crystal  system  theory  remark  C_Q (e²qQ/h) of ¹⁷O [MHz]  EFG tensor asymmetry
amorphous InGaZnO4  O atom (bonded to 1 In and 2 Ga; 3.32 Å from the defect) at an O vacancy (charge +2; the missing O was bonded to 2 In and 1 Zn; nearest metals In at 1.9 Å, In at 2.3 Å, Zn at 2.4 Å, Ga at 3.4 Å and Ga at 3.5 Å)  r2SCAN  such values missed their lab check; a learned potential made the glass; includes a lasting rearrangement of the glass  5.33  0.14